Computed values

Crystal  Symmetry  System  Functional  Remark  Result  expt.
Zn4Hf3ZrO12  R3  -  PBEsol  -  V/N 11.5 Å^3/atom  -
MoWS3O  Amm2, No. 38  -  r2SCAN  -  V/N 16.3 Å^3/atom  -
Zn2CdS3  R3, No. 146  chlorine incorporated on the sulfur sublattice (Cl_S) (site 4 of 4), 1-in-12 replacement  PBEsol  doubtful: it includes the strain energy of another functional's geometry  substitution energy E_sub 1.47 eV  -
AuScGe(10-10) slab  P6_3mc, No. 186  11.2 Å slab  PBEsol  -  electronic density of states near the Fermi level (within about 0.2 eV) 0.514 states/eV per atom  -
NiMoSi  F-43m, No. 216  -  r2SCAN  -  electronic density of states near the Fermi level (within about 0.4 eV) 0.597 states/eV per atom; spin polarization ratio near the Fermi energy 38.74 %; maximum atom-resolved spin moment 1.411 μB  -
zinc-blende InSb  F-43m  (110) surface, 9.4 Å film  r2SCAN  -  theoretical minimum direct band gap 1.081 eV  bulk InSb (zincblende, F-43m): band gap = 0.18 eV (298 K)
NiPtGeSi(010) slab  Pmn2_1, No. 31  10.8 Å slab  PBEsol  -  Fermi-level density of states 0.342 states/eV per atom  -
Al4V7TiC4  Pm, No. 6  -  PET-MAD-S 1.6 (machine-learned potential)  -  isotropic shear modulus μ (Hill approximation) 130.8 GPa; Hill Young's modulus EH 309.2 GPa; polycrystalline Poisson's ratio ν (Hill average) 0.182  -